Q: What does revTPSS give for Re2S3Se (#6)?
A: The N(E) within ~0.4 eV of EF is 0.292 states/eV per atom.

Task: estimate the LDA+U result for Pb4HfNbTi2O12 (Amm2) (remark: doubtful).
Answer: N(E) within ~0.4 eV of EF 0.189 states/eV per atom

Task: estimate the optB88-vdW result for a neutral Sn monovacancy in δ-AuSn (32-atom supercell).
Answer: N(E) within ~0.4 eV of EF 0.386 states/eV per atom

Q: What does GGA-PBEsol give for B substituting for C (next to 6 Ta) in C4Ta3Ti (#221) (substituted fraction x = 1/16)?
A: The N(E) within ~0.4 eV of EF is 0.300 states/eV per atom.

Task: estimate the GGA-PBE result for Ni4AgCuSn2 (P4/mmm).
Answer: N(E) within ~0.4 eV of EF 0.546 states/eV per atom

Q: What does r²SCAN give for In substituting for Al (next to 8 Al, 2 Ta and 2 Ti) in Al9NbTaTi (#42) (doped with 11.1% indium)?
A: The N(E) within ~0.4 eV of EF is 0.255 states/eV per atom.

Task: estimate the GGA-PBEsol result for a neutral Ni monovacancy in AlMn3Ni4 (#229) (32-atom supercell).
Answer: N(E) within ~0.4 eV of EF 0.731 states/eV per atom, spin polarisation of the electronic states near the Fermi level -26.34 %, net spin magnetisation per cell 50.78 μ_B and maximum atom-resolved spin moment 3.374 μ_B

Task: estimate the GGA-PBE result for Si substituting for Al (next to 8 Al and 4 Mg) in Al3Mg (#65) (substituted fraction x = 1/24).
Answer: N(E) within ~0.4 eV of EF 0.342 states/eV per atom

Q: What does GGA-PBEsol give for Nb2WMoO8 (Pmmm)?
A: The N(E) within ~0.4 eV of EF is 0.463 states/eV per atom.

Task: estimate the DFT-LDA result for Sn2Ge3 (Cm).
Answer: N(E) within ~0.4 eV of EF 0.104 states/eV per atom, Hill-averaged shear modulus GH 38.03 GPa, Hill-averaged Young's modulus 93.53 GPa, Poisson's ratio (Voigt–Reuss–Hill average) 0.230 and theoretical Vickers hardness (Hv, empirical model) 5.743 GPa

Q: What does PW91 give for a neutral interstitial H atom in WC-type NNb (36-atom supercell)?
A: The N(E) within ~0.4 eV of EF is 0.098 states/eV per atom.

Task: estimate the GGA-PBE result for AlBGaInSb4 (#8).
Answer: N(E) within ~0.4 eV of EF 0.117 states/eV per atom

Task: estimate the WC result for Al substituting for Ga in Be4ReGa (F-43m) (1 in 4).
Answer: N(E) within ~0.4 eV of EF 0.474 states/eV per atom

Task: estimate the GGA-PBEsol result for a neutral Al monovacancy (next to 3 Al, 3 Cu, 2 Ni and 3 Pt) in Al2CuNiPt (#156) (30-atom supercell).
Answer: N(E) within ~0.4 eV of EF 0.457 states/eV per atom

Task: estimate the GGA-PBEsol result for CoNi3Si4 (#146).
Answer: N(E) within ~0.4 eV of EF 0.318 states/eV per atom

Q: What does GGA-PBEsol give for Ge3Si3Sn2 (#160)?
A: The N(E) within ~0.4 eV of EF is 0.083 states/eV per atom.